First-principles data

formula & case & functional & remark & result \\
\hline
[Ce(C10H12N2O8)(H2O)2]⁻ in aqueous solution & dodecahedral, doublet, ligand bound by 2 amine N and 4 carboxyl O; ligand, in any protonation state: ethylenediaminetetraacetate & ωB97M-V/SMD//B3LYP-D4 with 12 explicit outer waters & - & total charge on the outer waters from IAO population analysis -0.46 e \\
amorphous multicomponent oxide with In, Ga and Zn cations in a mole ratio of 1:3:6 & Zn atom (bonded to 4 O; 2.95 Å from the defect) at an O vacancy with one H 2.9 Å away (charge -1; as H on metal; the missing O was bonded to 1 Ga and 3 Zn; the metals nearest to the vacant site are Zn at 1.7 Å, Ga at 1.7 Å, Zn at 1.7 Å, Zn at 2.6 Å and Zn at 2.9 Å) & HSE06 on r2SCAN geometries & such values missed their lab check; a learned potential made the glass; metals trap two of the electrons, and in HSE06 such forms are almost never as stable as charge +1 & nuclear quadrupole coupling constant C_Q of ⁶⁷Zn -15.7 MHz \\